Computed values

According to DFT-PBEsol, AgBS2 in P21 has an E_form of -0.23 eV/atom.
At the rVV10 level, LaLu2F3At6 in Cm shows an E_form of -2.25 eV/atom.
According to rVV10, LuBiO2I2 in P4mm, no. 99 has an E_form of -2.06 eV/atom.
According to DFT-r2SCAN, Al2SSe2 in I41md has an E_form of -1.06 eV/atom.
In the lab, CdAs2 (I4122) shows a formation enthalpy of -4.2 kcal/mol (298 K). At the DFT-HSE06 level, CdAs2 in P43212, no. 96 shows an E_form of -0.17 eV/atom.
According to MACE-MPA-0+D3(BJ) (machine-learned potential), NaLi3Cl3Br in Pm-3m, no. 221 has an E_form of -1.96 eV/atom.
At the optB88-vdW level, Rh3Ge2 in P-3m1, no. 164 shows an E_form of -0.43 eV/atom.
According to SevenNet-l3i5 (machine-learned potential), CaYLiS3 in C2/m, no. 12 has an E_form of -1.92 eV/atom.
According to PET-MAD-S 1.6 (machine-learned potential), BeHg4STe4 in Imm2 has an E_form of -0.25 eV/atom.
At the r2SCAN+SOC level, LaCd2SnGe in I4mm, no. 107 shows an E_form of -0.42 eV/atom.
At the PET-OMAD-S+D3(BJ) (machine-learned potential) level, Lu2In2Se5S in Cm, no. 8 shows an E_form of -1.02 eV/atom.
According to DFT-PBEsol, Ti3Pd in Pm-3n, no. 223 has an E_form of -0.38 eV/atom.
At the MS2 level, TaVSi4 in Cm, no. 8 (remark: doubtful: it includes the strain energy of another functional's geometry) shows an E_form of 0.04 eV/atom.
According to DFT-r2SCAN, AgHg2InSe2S2 in Fmm2 has an E_form of -0.40 eV/atom.
According to DFT (LDA), TaAsP in P4/nmm, no. 129 has an E_form of -0.54 eV/atom.
At the DFT-r2SCAN level, Rb2InBi in Cmcm, no. 63 shows an E_form of -0.29 eV/atom.
According to TM, GaAsSSe3 in P1 has an E_form of -0.25 eV/atom.
At the r2SCAN+D3(BJ) level, HfNbSe4 in P2/m, no. 10 shows an E_form of -1.21 eV/atom.
At the DFT (LDA) level, MgNiSi in P4/nmm shows an E_form of -0.45 eV/atom.
At the MS2 level, K2PtF4 in P4/mmm (remark: doubtful: it includes the strain energy of another functional's geometry) shows an E_form of -2.00 eV/atom.
At the mBEEF level, CsRbThSnS4 in P2/m shows an E_form of -1.49 eV/atom.
At the DFT-PBEsol level, CaNi4GeP2 in P4/mmm, no. 123 shows an E_form of -0.68 eV/atom.
According to rSCAN, IrCoSi2 in P21 (remark: doubtful: it includes the strain energy of another functional's geometry) has an E_form of -0.51 eV/atom.
According to SevenNet-l3i5 (machine-learned potential), Fe3PtB2 in Fmm2 has an E_form of -0.24 eV/atom.